| formula | space group | system | method | lattice thermal conductivity (LTC) along the highest-LTC direction, HSE06-BTE, 300 K [W/m-K] | κL,avg (300 K, isotopically pure, BTE, HSE06) [W/m-K] | HSE06-BTE ratio of four-phonon to total scattering for heat-conducting modes at T = 300 K [%] | HSE06 BTE mean free path Λ50 at 50% thermal conductivity accumulation at 300 K [nm] | κ_lat (a axis, 300 K, HSE06 BTE) [W/m-K] | BTE-calculated LTC along the b axis at 300 K using HSE06 [W/m-K] |
|---|---|---|---|---|---|---|---|---|---|
| BaBi3Ge3As5O24 | No. 143 | temperature: 300 | HSE06 | 7.36 | 5.94 | 5.0 | 18.4 | 7.36 | 7.36 |